compound; space group; theory; onset of direct absorption at 1 per μm [eV]; calculated onset above band gap [eV]; onset of direct absorption at 10 per μm [eV]; direct absorption at 589 nm [per μm]; efficiency of an ideal solar cell 0.5 μm thick by direct absorption [%]
barium ethanedioate; P-1, no. 2; r2SCAN shifted to the HSE06 gap; 5.28; 0.40; 6.42; 0.00; 0.0
calcium titanium oxide Ca3Ti2O7; Cmcm, no. 63; r2SCAN shifted to the HSE06 gap; 4.05; 0.25; 4.58; 0.00; 0.1